Calculated properties

a near-interface V_C for SiO2 on polar-face 4H-SiC (model 3) (3.2 Å into the 4H-SiC from interface 2, the C face, (000-1), of 4H-SiC against SiO2, at a site bonded to 4 Si, Fermi level at the VBM of 4H-SiC, against graphite) was studied in HISS (remark: one site in one model; a nearby site is lower; a lower state of another sort isn't counted; not checked against measurements), where its formation energy (charge +1) equals 3.30 eV. Within HSE06 ΔSCF on r2SCAN+rVV10 geometries, an O atom (in C5H3F6O2; bonded to H and C; donating an H bond to O) of reacted hexafluoroacetylacetone (enol) (turned into C5H3F6O2 (with H from the slab, on Si)) on H–Si(110) (one Si–H bond per top-layer atom) (adsorbate coverage of 0.80 per nm²) (remark: its lab check passed, but had no case like this; other products may be lower) is found to have a core-level O 1s binding energy (from the vacuum level of the adsorbate-free surface, calibrated to one measured line) of 538.39 eV. Within PBEsol ΔSCF on r2SCAN+rVV10 geometries, a W atom (in F5W; bonded to 5 F, and to Ir of the surface) of the adsorbed product of the step WF6 → WF5* + F* on bare Ir(111) (coverage 0.98 per nm²) (remark: not checked against measurements; the product may have lower forms; less sure for a transition metal in a compound) is found to have a core-level W 4f7/2 binding-energy shift (relative to W bonded to 6 F in gaseous WF6, after adding the adsorbate-free surface's work function) of -5.57 eV. Within TASK, near-interfacial O_i defect in a SiO2/Si3N4 stack (on the a-Si3N4 side, 1.4 Å from interface 2, bonds to Si: 2 at charge +2, 2 at charge -2) (remark: one site in one model; includes a wider rearrangement of the stack; the defect moves or rebonds away from this site; not converged with the cell's size; its depth differs with its charge; the same calculation in HSE06 missed its lab check) is found to have an effective correlation energy U (charge +1) of 0.86 eV.